Crystal & Space group & Theory & Result \\
\hline
CdP$_{4}$ (cadmium tetraphosphide) & P2$_{1}$/c & r²SCAN & electron mass in a direction 26° away from the perpendicular to the b–c plane 0.35 m0; electron mass transverse to that direction 0.77 m0 \\
FrCrN$_{2}$ & Fd$\bar{3}$m & HSE06 & theoretical band gap in one spin channel 3.21 eV \\
C$_{5}$H$_{5}$CdIN$_{6}$O & P2$_{1}$/c & r2SCAN+rVV10 & closest O–H contact distance 0.97 Å; closest C–H contact distance 1.08 Å; N–N nearest-neighbor distance 1.31 Å; closest C–N contact distance 1.33 Å; closest Cd–N contact distance 2.30 Å; closest H–I contact distance 2.59 Å \\
C11H12O2S2 & P21 & r2SCAN+rVV10 & closest C–H contact distance 1.08 Å; C–C nearest-neighbor distance 1.34 Å; closest O–S contact distance 1.50 Å \\
C10H10AuCl5N2 & Ibam & r2SCAN + spin-orbit coupling & E$_{g}$ (r2SCAN+SOC) 1.81 eV \\
LuNiSi$_{3}$ & Cmmm & r²SCAN & number of 5d electrons per lutetium atom in filled states 2.5; barycentre of the filled part of the Lu 5d band referenced to the Fermi energy -3.31 eV; number of 4f electrons per lutetium atom in filled states 14; barycentre of the filled part of the Lu 4f band referenced to the Fermi energy -4.84 eV; number of 3d electrons per nickel atom in filled states 8.9; barycentre of the filled part of the Ni 3d band referenced to the Fermi energy -3.08 eV \\
Ba$_{2}$NiN$_{2}$ & I4/mmm & r2SCAN shifted to the HSE06 gap & refractive index extrapolated to infinite wavelength 2.59; ε$_{inf}$ 6.69; real part of the complex refractive index at 589 nm 3.20; Δn (long-wavelength limit) 0.390; birefringence Δn at 589 nm 0.376; threshold energy for direct absorption of 1 per micrometer 2.07 eV \\
Co$_{3}$RuIr$_{4}$ & P4/mmm & r²SCAN & density of states at the Fermi energy including spin-orbit interaction 1.01 per eV per atom; cohesive energy per atom with spin-orbit coupling (SOC) 5.66 eV/atom \\
Sc$_{6}$CoSb$_{2}$ & P$\bar{6}$2m & r²SCAN & V$_{zz}$(Co) 2.87 ×10²¹ V/m²; electric field gradient asymmetry η at the cobalt nucleus 0.00; Co quadrupolar coupling constant C$_{Q}$ (absolute value) 29.2 MHz; highest Co NQR frequency 6.26 MHz; V$_{zz}$(Sb) -1.26 ×10²¹ V/m²; electric field gradient asymmetry η at the antimony nucleus 0.00 \\
C$_{20}$H$_{20}$S$_{2}$ & P$\bar{1}$ & r2SCAN+rVV10 & ratio of bulk to shear moduli (K/G) 2.90; P-wave velocity V$_{P}$ 3.50 km/s; transverse wave speed c$_{T}$ 1.70 km/s; Debye sound velocity v$_{D}$ 1.91 km/s; T$_{D}$ 270 K; minimum phonon thermal conductivity 0.87 W/(m K) \\
Ba$_{3}$ScIrO$_{6}$ & R$\bar{3}$c & r2SCAN shifted to the HSE06 gap & index of refraction at 589 nm for light polarized perpendicular to the c-axis 2.17; refractive index for 589 nm light polarised parallel to the c-axis 2.34 \\
C$_{6}$H$_{8}$Cl$_{2}$N$_{2}$Pt & P2/c & r2SCAN+rVV10 & VB1–VB2 splitting 1.21 eV \\
Sr4Ni3O9 & P321 & r2SCAN+U & saturation magnetization 0.039 T \\
TiAgZn$_{4}$ & P6/mmm & r²SCAN & reflectivity at 450 nm 40 %; reflectivity at 550 nm 46 %; reflectivity at 633 nm 49 %; reflectivity at 650 nm 49 % \\
FeIrPd & P4/nmm & r²SCAN & density of states at the Fermi energy including spin-orbit interaction 0.73 per eV per atom \\
CaOsO$_{3}$ & Pnma & r²SCAN & K$_{0}$ 199 GPa \\